First-principles data

Task: estimate the DFT (r2SCAN) result for Sc$_6$Zn$_2$ON (space group No. 225).
Answer: Im ε$_{inter}$ at ħω = 0.5 eV 7.1, Im ε$_{inter}$ at ħω = 0.75 eV 16, Im ε$_{inter}$ at ħω = 1 eV 16, Im ε$_{inter}$ at ħω = 1.25 eV 16, Im ε$_{inter}$ at ħω = 1.5 eV 15 and Im ε$_{inter}$ at ħω = 2 eV 20

Q: What does DFT (r2SCAN) give for Ca$_2$MgPd$_4$Ge$_3$ (space group No. 115)?
A: The Im ε$_{inter}$ at ħω = 3 eV is 6.0 and the Im ε$_{inter}$ at ħω = 5 eV is 5.5.

Task: estimate the DFT (r2SCAN) result for Pa$_2$O$_2$Se (space group No. 164).
Answer: Im ε$_{inter}$ at ħω = 0.5 eV 41, Im ε$_{inter}$ at ħω = 0.75 eV 29, Im ε$_{inter}$ at ħω = 1 eV 26, Im ε$_{inter}$ at ħω = 1.25 eV 21, Im ε$_{inter}$ at ħω = 1.5 eV 17 and Im ε$_{inter}$ at ħω = 2 eV 8.0

Task: estimate the DFT (r2SCAN) result for ordered In$_{4.5}$Ga$_{0.5}$Bi (space group No. 123).
Answer: Im ε$_{inter}$ at ħω = 3 eV 8.5 and Im ε$_{inter}$ at ħω = 5 eV 1.6

Q: What does DFT (r2SCAN) give for Ta4NbMn (space group P4/mmm)?
A: The Im ε$_{inter}$ at ħω = 3 eV is 19 and the Im ε$_{inter}$ at ħω = 5 eV is 15.

Q: What does DFT (r2SCAN) give for LaZr$_2$Zn (space group No. 99)?
A: The Im ε$_{inter}$ at ħω = 0.5 eV is 87, the Im ε$_{inter}$ at ħω = 0.75 eV is 65, the Im ε$_{inter}$ at ħω = 1 eV is 51, the Im ε$_{inter}$ at ħω = 1.25 eV is 37, the Im ε$_{inter}$ at ħω = 1.5 eV is 36 and the Im ε$_{inter}$ at ħω = 2 eV is 21.

Q: What does DFT (r2SCAN) give for Pd$_6$AuSb (space group No. 123)?
A: The Im ε$_{inter}$ at ħω = 3 eV is 12 and the Im ε$_{inter}$ at ħω = 5 eV is 5.5.

Task: estimate the DFT (r2SCAN) result for Pd$_{15}$Ga$_4$Bi (space group No. 123).
Answer: Im ε$_{inter}$ at ħω = 3 eV 13 and Im ε$_{inter}$ at ħω = 5 eV 5.4

Q: What does DFT (r2SCAN) give for Sr$_2$Pd$_6$SnB (space group No. 166)?
A: The Im ε$_{inter}$ at ħω = 3 eV is 8.2 and the Im ε$_{inter}$ at ħω = 5 eV is 4.6.

Task: estimate the DFT (r2SCAN) result for Ca2MgPt2Al3 (space group Cm).
Answer: Im ε$_{inter}$ at ħω = 3 eV 9.6 and Im ε$_{inter}$ at ħω = 5 eV 4.4

Task: estimate the r2SCAN+rVV10 result for BaSrAuAl (space group No. 160).
Answer: Im ε$_{inter}$ at ħω = 0.5 eV 53, Im ε$_{inter}$ at ħω = 0.75 eV 41, Im ε$_{inter}$ at ħω = 1 eV 34, Im ε$_{inter}$ at ħω = 1.25 eV 23, Im ε$_{inter}$ at ħω = 1.5 eV 15 and Im ε$_{inter}$ at ħω = 2 eV 8.8

Task: estimate the DFT (r2SCAN) result for RuRhGaGe (space group No. 216).
Answer: Im ε$_{inter}$ at ħω = 0.5 eV 97, Im ε$_{inter}$ at ħω = 0.75 eV 45, Im ε$_{inter}$ at ħω = 1 eV 35, Im ε$_{inter}$ at ħω = 1.25 eV 27, Im ε$_{inter}$ at ħω = 1.5 eV 22 and Im ε$_{inter}$ at ħω = 2 eV 18

Q: What does DFT (r2SCAN) give for Zr$_2$Ti$_5$Co$_2$Rh (space group No. 127)?
A: The Im ε$_{inter}$ at ħω = 0.5 eV is 86, the Im ε$_{inter}$ at ħω = 0.75 eV is 63, the Im ε$_{inter}$ at ħω = 1 eV is 48, the Im ε$_{inter}$ at ħω = 1.25 eV is 35, the Im ε$_{inter}$ at ħω = 1.5 eV is 33 and the Im ε$_{inter}$ at ħω = 2 eV is 25.

Task: estimate the DFT (r2SCAN) result for PdAgZn$_4$ (space group No. 12).
Answer: Im ε$_{inter}$ at ħω = 0.5 eV 38, Im ε$_{inter}$ at ħω = 0.75 eV 26, Im ε$_{inter}$ at ħω = 1 eV 20, Im ε$_{inter}$ at ħω = 1.25 eV 28, Im ε$_{inter}$ at ħω = 1.5 eV 18 and Im ε$_{inter}$ at ħω = 2 eV 11

Task: estimate the DFT (r2SCAN) result for Sc$_3$RhO (space group No. 63).
Answer: Im ε$_{inter}$ at ħω = 0.5 eV 59, Im ε$_{inter}$ at ħω = 0.75 eV 31, Im ε$_{inter}$ at ħω = 1 eV 24, Im ε$_{inter}$ at ħω = 1.25 eV 25, Im ε$_{inter}$ at ħω = 1.5 eV 23 and Im ε$_{inter}$ at ħω = 2 eV 13

Task: estimate the DFT (r2SCAN) result for Sc$_6$PdGe$_2$ (space group No. 189).
Answer: Im ε$_{inter}$ at ħω = 3 eV 11 and Im ε$_{inter}$ at ħω = 5 eV 8.2

Q: What does DFT (r2SCAN) give for Zn$_{12}$In (space group No. 139)?
A: The Im ε$_{inter}$ at ħω = 0.5 eV is 177, the Im ε$_{inter}$ at ħω = 0.75 eV is 105, the Im ε$_{inter}$ at ħω = 1 eV is 59, the Im ε$_{inter}$ at ħω = 1.25 eV is 63, the Im ε$_{inter}$ at ħω = 1.5 eV is 44 and the Im ε$_{inter}$ at ħω = 2 eV is 18.

Q: What does DFT (r2SCAN) give for Y5Ni2Au2 (space group Cmce)?
A: The Im ε$_{inter}$ at ħω = 3 eV is 11 and the Im ε$_{inter}$ at ħω = 5 eV is 4.8.

Q: What does DFT (r2SCAN) give for Ni$_2$RhIr$_2$ (space group No. 164)?
A: The Im ε$_{inter}$ at ħω = 0.5 eV is 153, the Im ε$_{inter}$ at ħω = 0.75 eV is 124, the Im ε$_{inter}$ at ħω = 1 eV is 82, the Im ε$_{inter}$ at ħω = 1.25 eV is 57, the Im ε$_{inter}$ at ħω = 1.5 eV is 43 and the Im ε$_{inter}$ at ħω = 2 eV is 29.

Task: estimate the DFT (r2SCAN) result for Co3TbB2 (space group P6/mmm).
Answer: Im ε$_{inter}$ at ħω = 3 eV 12 and Im ε$_{inter}$ at ħω = 5 eV 9.5

Task: estimate the DFT (r2SCAN) result for Mo$_4$Ir$_5$Zn (space group No. 123).
Answer: Im ε$_{inter}$ at ħω = 0.5 eV 50, Im ε$_{inter}$ at ħω = 0.75 eV 37, Im ε$_{inter}$ at ħω = 1 eV 40, Im ε$_{inter}$ at ħω = 1.25 eV 38, Im ε$_{inter}$ at ħω = 1.5 eV 37 and Im ε$_{inter}$ at ħω = 2 eV 36

Task: estimate the DFT (r2SCAN) result for YbPtZn (space group No. 62).
Answer: Im ε$_{inter}$ at ħω = 0.5 eV 80, Im ε$_{inter}$ at ħω = 0.75 eV 76, Im ε$_{inter}$ at ħω = 1 eV 37, Im ε$_{inter}$ at ħω = 1.25 eV 26, Im ε$_{inter}$ at ħω = 1.5 eV 24 and Im ε$_{inter}$ at ħω = 2 eV 17

Q: What does DFT (r2SCAN) give for Y$_2$Pt$_3$AuSn$_4$ (space group No. 115)?
A: The Im ε$_{inter}$ at ħω = 3 eV is 12 and the Im ε$_{inter}$ at ħω = 5 eV is 6.7.

Q: What does DFT (r2SCAN) give for Sc4PtCu3 (space group P4/mmm)?
A: The Im ε$_{inter}$ at ħω = 0.5 eV is 74, the Im ε$_{inter}$ at ħω = 0.75 eV is 24, the Im ε$_{inter}$ at ħω = 1 eV is 12, the Im ε$_{inter}$ at ħω = 1.25 eV is 9.3, the Im ε$_{inter}$ at ħω = 1.5 eV is 7.6 and the Im ε$_{inter}$ at ħω = 2 eV is 6.9.